Simulation summary

Task: estimate the a mean-field microkinetic model on r2SCAN+rVV10//rev-vdW-DF2 (worse than guessing on published processes) result for thermal ALD of Ir on Ir(111) using Ir(EtCp)(CHD) and O2 (doses: 10 Pa for 2 s then 100 Pa for 10 s, with 5 s purges, chd: 1,3-cyclohexadiene) (remark: this model missed its lab check; the model has no sink for the precursor's carbon, so any that stays limits growth; no sign that the precursor is stable).
Answer: upper bound of the ALD temperature window, 50–400 °C scan 400 °C

Task: estimate the a mean-field microkinetic model on RPBE//rev-vdW-DF2 (worse than guessing on published processes) result for thermal Rh ALD on a Rh(111) substrate with RhCp(CO)2 as the precursor, O2 as the first co-reactant and H2 as the second (doses: 10 Pa for 2 s then 100 Pa for 10 s then 100 Pa for 10 s, with 5 s purges) (remark: this model missed its lab check; the model has no sink for the precursor's carbon, so any that stays limits growth; no sign that the precursor is stable; near this end, the outcome rests on a by-product's vapour pressure, which is very unsure).
Answer: upper bound of the ALD temperature window, 50–400 °C scan 400 °C

Task: estimate the a mean-field microkinetic model on rev-vdW-DF2 (worse than guessing on published processes) result for thermal ALD of Ru on Ru(10-15) from Ru(acac)3, then O2, then H2 (doses: 10 Pa for 2 s then 100 Pa for 10 s then 100 Pa for 10 s, with 5 s purges, acac: acetylacetonate) (remark: this model missed its lab check; every site acts as a step edge in the model; the precursor already loosens a ligand as it lands; the model has no sink for the precursor's carbon, so any that stays limits growth; no sign that the precursor is stable; the precursor may go on decomposing, so the real window may end far lower; the film may be impure).
Answer: upper bound of the ALD temperature window, 50–400 °C scan 400 °C